Formula; Case; Theory; Remark; Result
amorphous hydrogenated carbon (a-C:H) containing 36 at.% hydrogen (C₉₆H₅₄ model); one Cl2 molecule, most stable site in a single supercell, center 1.5 Å from the nearest unperturbed host atom, shortest guest–host distance d(Cl–H) = 2.18 Å, static; r2SCAN+rVV10; "the glass is a bond-switching model; for the intact gas, which may also react with the glass"; "highest harmonic normal-mode frequency of the gas species with the glass network fixed 500 cm-1; 2nd highest guest harmonic frequency in the frozen-host approximation 240 cm-1; 3rd highest harmonic eigenfrequency of the guest with the glass immobilised 200 cm-1; 4th highest harmonic vibrational wavenumber of the guest in the rigid glass 160 cm-1; 5th highest harmonic vibrational wavenumber of the guest in the rigid glass 140 cm-1; 6th highest harmonic vibrational wavenumber of the guest in the rigid glass 70 cm-1"
the gas-phase abstraction AlCl3 + SiH3 → AlCl2 + SiH3Cl; -; PBE0-D3(BJ)//ωB97X-D3(BJ); -; enthalpy of reaction at 298 K 23.6 kJ mol⁻¹